Calculated properties

| compound | space group | system | theory | remark | result |
|---|---|---|---|---|---|
| MoN | Pnma, orthorhombic | Sc(Mo) center | PBEsol on r²SCAN geometries | not checked against measurements; the perfect host can distort, which makes this less sure | heat of solution of scandium (references: bulk Sc and bulk Mo) -2.49 eV |
| amorphous Ga-Zn oxide (Ga:Zn = 5:1) | - | O atom (bonded to 3 Ga at 1.86 to 2.09 Å), defect-free, quenched sample 8 | r²SCAN with semicore states | such values missed their lab check; a learned potential made the glass | nuclear quadrupole coupling constant C_Q of ¹⁷O 4.80 MHz |
| hydroxylated m-HfO₂(-111) surface (OH coverage: 2.3 nm⁻² terminal, 2.3 nm⁻² bridging) | - | band of the Hf-O stretch of OH bonded to Hf (3 modes per cell), 1.3 nm² per periodic cell | rev-vdW-DF2 | not checked against measurements | surface-normal component of the infrared intensity per cell 78 km/mol |
| near-interface Si dangling bond (back bonds: 2 Si, 1 O) in HfSiO₄ on Si(001) | - | 0.7 Å into the Si from interface 1, the upper (001) face of Si against HfSiO4, total charge 0, reaction: Si• + H2O → Si-OH + H | LC-ωPBE | one path at one site in one model; the released atom ends up bonded, not free; not checked against measurements | energy of the reaction-path end point relative to the neutral dangling bond and H₂O at infinite separation -0.63 eV |
| O diffusion along the coherent interface of Ir(111) with Ru(0001) | - | matched at 1:1 surface cells, rotated by 0°, Ru strained by 0.5% and 0.5% | r²SCAN | this method missed its lab check; an idealized interface | energy change on segregation from the lowest-energy site in bulk Ir (negative if energetically favourable) -0.71 eV |
| gas-phase oxidative addition CuCp + HCl → CuHCpCl | - | - | PW6B95-D3(BJ) on a saddle from the learned potential OrbMol-v2 | not checked against measurements; DFT didn't confirm this saddle | Eel(TS) − ΣE_el(isolated reactants) for the singlet path -28.8 kJ/mol |
| rutile TiO2 | P42/mnm | Cr on Ti's site, charge -1, spin 3/2, about D2h symmetry, nucleus: Ti with 6 O at 1.89 to 2.00 Å, 2.91 Å from the atom with the most spin, mean of 2 alike | PBEsol on HSE06 geometries | not checked against measurements | CQ(⁴⁷Ti) -15.3 MHz |
| polar o-phase (Pca21) Hf₀.₅Zr₀.₅O₂ containing uncompensated O vacancies at a site concentration of 3.12% | - | lattice-matched to the polar phase's (111) plane under +2% biaxial strain, own minimum-energy orientation, cation disorder from a single Hf₁₆Zr₁₆O₆₂ SQS | LDA | not checked against measurements | theoretical band gap (counting any defect levels) 1.30 eV |
| a-InZnO (In:Zn = 1:1) | - | In atom (neighbours O at 2.12, 2.13, 2.18, 2.25, 2.35 and 2.46 Å; nearest metal Zn at 3.00 Å; 5.98 Å from the defect) at an O vacancy holding one H (charge 0; as H on metal; the missing O was bonded to 2 In and 1 Zn; nearest metals Zn at 1.9 Å, In at 2.1 Å, In at 2.9 Å, In at 3.2 Å and In at 3.4 Å) | HSE06 on r²SCAN geometries | not checked against measurements; a learned potential made the glass; it may ionize in a larger cell; this method's Ga and In couplings were 30 to 70% too small in two measured radicals; the isotropic part lacks core polarization; this form is never the stable one in HSE06 | A_iso(¹¹⁵In) 89.0 MHz; weakest principal hyperfine coupling to the indium-115 nucleus 88.0 MHz; ¹¹⁵In HFCC (intermediate-magnitude principal component) 88.0 MHz; principal ¹¹⁵In hyperfine coupling constant of greatest magnitude 90.0 MHz |
| 4H-SiC | P63mc | Cl on C's site next to interstitial O, 4H polytype, charge +1, Cs symmetry | r²SCAN | the structure may be metastable in r2SCAN; may depend on the cell's size and k-points | mean O–Si distance (defect O to 2 Si neighbours) 1.643 angstrom; total magnetic moment (spin contribution) 0 μB |
| loss of one H atom from adsorbed CHCCHC to the Ir(100) surface, leaving CCHCC* and H* | - | - | rev-vdW-DF2 | - | d(C–H) at the transition state for the bond being cleaved 1.51 angstrom; ν‡ (magnitude of the imaginary frequency, fixed slab) 881 cm^-1; transition-state net Bader charge of the adsorbate -0.69 e; ΔZPE‡ (forward) -0.14 eV |
| gas-phase dissociation In(OH)(Me-amd)2⁺ → In(OH)(Me-amd) + Me-amd⁺ (rearranged) | - | Me-amd: N,N'-dimethylacetamidinato | ωB97M-V//ωB97X-D3(BJ) | not checked against measurements | dissociation energy at 0 K 4.47 eV |
| hexagonal GaN | - | Agᵢ center, charge +2, spin 1/2, about Cs symmetry, nucleus: N with 3 Ga at 1.90 to 2.01 Å and 1 Ag at 2.07 Å, with the most spin | HSE | - | smallest-magnitude principal value of the ¹⁴N hyperfine tensor -3.78 MHz; principal component of A(¹⁴N) with the second-largest magnitude -4.15 MHz; ¹⁴N hyperfine A-tensor eigenvalue with the largest absolute value 86.6 MHz; core contribution to A_iso(¹⁴N) -30.9 MHz |
| metal-insulator-metal stack (monoclinic HfO₂(001), Ti₃AlC(001) electrodes) | - | Al atom (bonded to 1 O at 1.92 Å, 1 C at 2.05 Å and 4 Ti at 2.76 to 3.00 Å; bonded to the added C; in the electrode's outer plane) at interstitial C (0.5 Å outside the electrode's outer plane) in a stack | LAK ΔSCF on r²SCAN geometries | atoms' shifts narrowly missed their lab check; one small model of the interface; the stack's own moments are left out | Al 2p core-electron binding energy (CEBE) from the Fermi level, with one-line calibration to experiment 73.08 eV |
| a single Pt adatom on monolayer 1T-HfSe2 | - | - | transition-state theory on rev-vdW-DF2 with r²SCAN+rVV10's prefactor | the same calculation in r2SCAN+rVV10 missed its lab check on barriers | hopping rate per path in the easiest direction at 25 °C 1600 s⁻¹; hopping rate per path in the easiest direction at 100 °C 110000 s⁻¹; hopping rate per path in the easiest direction at 250 °C 1.3e+07 s⁻¹; hopping rate per path in the easiest direction at 400 °C 2e+08 s⁻¹ |
| a shorted capacitor of polar (Pca21) HfO2 (111) between Ru(0001) electrodes | - | 6 cation planes thick, hcp Ru strained to fit the film, abrupt single-domain model, polarization counted from cubic fluorite, polarized from bottom to top, with one O vacancy just above cation plane 4 from the bottom (by its place in the cubic fluorite), on a site that is fourfold in the bulk, one per 45 Å², neutral cell | RPBE on r²SCAN+rVV10 geometries | not checked against measurements | uncorrected vacancy formation energy referenced to O₂ at 0 K 5.65 eV |